When a Wulff-shaped particle of tetragonal (P42/nmc) HfO2 (Δμ_H2O = -1.0 eV relative to a free H2O molecule at 0 K, bulk and surface energies only) is calculated with r2SCAN on r2SCAN+rVV10 geometries (remark: the same calculation in r2SCAN+rVV10 missed its lab check; rough under about 2 nm), the equivalent sphere diameter below which it is more stable than the monoclinic (P21/c) phase (at that phase's density) is 0.60 nm.